DFT results

crystal; space group; functional; result
NaTlSnF₆; P312; DFT-HSE06; "computed Eg (direct) 5.70 eV; computed Eg (with SOC) 5.43 eV; computed spin-orbit-corrected direct band-gap energy 5.62 eV"
NiPtHfO₆; P4₂nm; DFT-HSE06; computed Eg (direct) 0.70 eV